Computed values

VMo3SSe7 (space group P3m1, No. 156) by rVV10 -> largest local magnetic moment (spin contribution) 0.865 μ_B
UPd2Si2 (space group I4/mmm, No. 139) by MS1 -> magnetization M 0.00 μB per atom
K6OSe2 (space group P-3m1) by HSE06 -> formation enthalpy -1.11 eV per atom
Co3NiAl6 (space group Amm2, No. 38) by HISS -> magnetization M 0.31 μB per atom
Sn3SeTe2 (space group P-3m1, No. 164), uniaxially strained by +1% along [0001] by vdW-DF3-opt2 -> lowest zone-center optical phonon frequency (negative if imaginary) -34.15 cm⁻¹
RuWMoO8 (space group Cm, No. 8), (100) biaxial strain, ε = +0.75% by PBEsol -> mean atomic volume 13.3 Å3/atom
CrGaSe3 (space group P21/m, No. 11), FM state by TM -> magnetization M 0.60 μB per atom
Rb2TiClBr5 (space group I4mm) by r²SCAN (remark: doubtful) -> CBM effective mass 2.10 m0